AgGa3Al in Pmma
functional: r2SCAN meta-GGA
interband contribution to ε2 at 3 eV: 11
interband contribution to ε2 at 5 eV: 3.3

LaRh2GaSb in P4/nmm
functional: r2SCAN meta-GGA
interband contribution to ε2 at 3 eV: 9.9
interband contribution to ε2 at 5 eV: 7.1

Y6GaSe3S2 in C2/m
functional: r2SCAN meta-GGA
interband contribution to ε2 at 0.5 eV: 20
interband contribution to ε2 at 0.75 eV: 11
interband contribution to ε2 at 1 eV: 7.1
interband contribution to ε2 at 1.25 eV: 6.4
interband contribution to ε2 at 1.5 eV: 8.6
interband contribution to ε2 at 2 eV: 6.6

Y2Pt4P3 in I-4m2
functional: r2SCAN meta-GGA
interband contribution to ε2 at 0.5 eV: 17
interband contribution to ε2 at 0.75 eV: 15
interband contribution to ε2 at 1 eV: 30
interband contribution to ε2 at 1.25 eV: 27
interband contribution to ε2 at 1.5 eV: 18
interband contribution to ε2 at 2 eV: 14

Ca2IrGa3 in P6_3/mmc
functional: r2SCAN meta-GGA
interband contribution to ε2 at 3 eV: 12
interband contribution to ε2 at 5 eV: 6.9

La3Ga5TaO14 in P321
functional: r2SCAN meta-GGA
interband contribution to ε2 at 0.5 eV: 1.7
interband contribution to ε2 at 0.75 eV: 3.7
interband contribution to ε2 at 1 eV: 2.8
interband contribution to ε2 at 1.25 eV: 1.4
interband contribution to ε2 at 1.5 eV: 0.92
interband contribution to ε2 at 2 eV: 0.54

Sc4Pt2CuZn in R-3m
functional: r2SCAN meta-GGA
interband contribution to ε2 at 3 eV: 6.0
interband contribution to ε2 at 5 eV: 12

SrAg6In4 in P-6
functional: r2SCAN meta-GGA
interband contribution to ε2 at 3 eV: 8.2
interband contribution to ε2 at 5 eV: 3.5

Sc2Ga3Al in Fmmm
functional: r2SCAN meta-GGA
interband contribution to ε2 at 3 eV: 18
interband contribution to ε2 at 5 eV: 10

Pd8Cu2Te in C2/m
functional: r2SCAN meta-GGA
interband contribution to ε2 at 3 eV: 10
interband contribution to ε2 at 5 eV: 5.8

Y2PdGe in Amm2
functional: r2SCAN meta-GGA
interband contribution to ε2 at 0.5 eV: 21
interband contribution to ε2 at 0.75 eV: 29
interband contribution to ε2 at 1 eV: 30
interband contribution to ε2 at 1.25 eV: 28
interband contribution to ε2 at 1.5 eV: 22
interband contribution to ε2 at 2 eV: 17

Hf2Zr3Ni2 in C2/m
functional: r2SCAN meta-GGA
interband contribution to ε2 at 0.5 eV: 66
interband contribution to ε2 at 0.75 eV: 49
interband contribution to ε2 at 1 eV: 43
interband contribution to ε2 at 1.25 eV: 33
interband contribution to ε2 at 1.5 eV: 32
interband contribution to ε2 at 2 eV: 23

Ti3PtC in R-3c
functional: r2SCAN meta-GGA
interband contribution to ε2 at 0.5 eV: 43
interband contribution to ε2 at 0.75 eV: 39
interband contribution to ε2 at 1 eV: 37
interband contribution to ε2 at 1.25 eV: 29
interband contribution to ε2 at 1.5 eV: 20
interband contribution to ε2 at 2 eV: 14

NiPd2Zn5 in I4/mmm
functional: r2SCAN meta-GGA
interband contribution to ε2 at 0.5 eV: 48
interband contribution to ε2 at 0.75 eV: 29
interband contribution to ε2 at 1 eV: 17
interband contribution to ε2 at 1.25 eV: 12
interband contribution to ε2 at 1.5 eV: 11
interband contribution to ε2 at 2 eV: 11

Ag2In5 in I4/mmm
functional: r2SCAN meta-GGA
interband contribution to ε2 at 0.5 eV: 170
interband contribution to ε2 at 0.75 eV: 120
interband contribution to ε2 at 1 eV: 61
interband contribution to ε2 at 1.25 eV: 44
interband contribution to ε2 at 1.5 eV: 29
interband contribution to ε2 at 2 eV: 14

Sr3Zn11 in Immm
functional: r2SCAN meta-GGA
interband contribution to ε2 at 0.5 eV: 101
interband contribution to ε2 at 0.75 eV: 79
interband contribution to ε2 at 1 eV: 50
interband contribution to ε2 at 1.25 eV: 38
interband contribution to ε2 at 1.5 eV: 29
interband contribution to ε2 at 2 eV: 17